isolated Zr atom on substrate-free 1T-SnS2 single layer with a cross-layer S vacancy pair on nearest-neighbour top and bottom sites was studied in rev-vdW-DF2 on r2SCAN+rVV10 geometries (remark: the same calculation in r2SCAN+rVV10 missed its lab check), where its saddle-point energy for permeation relative to the free atom equals -6.33 eV and its E_TS for penetration vs. adatom on the pristine sheet equals 0.61 eV. individual Re atom on a free-standing 1H-WS2 monolayer in which O occupies one S site of the upper S plane was studied in r2SCAN+rVV10 (remark: this method missed its lab check), where its saddle-point energy for permeation relative to the free atom equals 1.02 eV, its energy relative to bulk Re at the transition state for passing through equals 8.98 eV and its E_TS for penetration vs. adatom on the pristine sheet equals 2.16 eV.